Computed values

We ran r2SCAN on the (0 1 0) surface plane of orthorhombic Na2SeO4 (sodium selenate) (space group Fddd) (10.4 Å film) and found that its EA is 3.41 eV.
We ran PBE on the (1 1 0) surface plane of chalcopyrite silver indium selenide (6.6 Å film) and found that its EA is 4.32 eV.
We ran optB88-vdW on the (110) surface of Ta2O5 (space group Cmmm) (14.9 Å film) and found that its EA is 4.31 eV. Measurements on Ta2O5 (phase not stated) find an electron affinity of 3.3 eV.
When a two-dimensional crystal of In2TeSe is calculated with HSE06 (remark: doubtful), the EA is 4.02 eV.